Computed values

According to r²SCAN, HfZr3Ta4Nb4 (Cm) has a mean separation ⟨d⟩ between hafnium and its 14 closest neighbors of 3.108 Å and a mean separation ⟨d⟩ between zirconium and its 14 closest neighbors of 3.122 Å.